First-principles data

According to rev-vdW-DF2, a two-dimensional structure of GeSb2Se2Te2 (No. 160) (2L) has a mean NN distance of 2.901 Å, a vertical distance between the top and bottom atoms of 24.29 Å and an average layer spacing d_avg of 13.54 Å.
According to DFT-r2SCAN, an ordered In0.5Al0.5P(100) slab (No. 115) (d_slab = 6.0 Å) has a mean NN distance of 2.422 Å, a slab thickness between the outermost nuclei of 4.606 Å and a minimum atomic pair distance r_min of 2.343 Å.